Calculated properties

Task: estimate the DFT-r2SCAN result for F at the Σ3 [1-10] symmetric tilt grain boundary with (111) boundary plane in bcc W (interstitial dopant, areal concentration 1.44×10¹⁸ m⁻²).
Answer: d_min(F-W) 2.25 Å, Bader charge of the F solute -0.82 e and expansion normal to the boundary relative to the clean boundary 0.07 Å